Calculations on H2 on the (110) surface of molybdenum precovered with 6.2 iodine atoms per nm² (supercell area of 1.12 nm²) with rev-vdW-DF2 yield a smallest bond length between H of the adsorbate and Mo of the surface of 1.91 Å and a H-H bond length of the adsorbed species of 0.86 Å.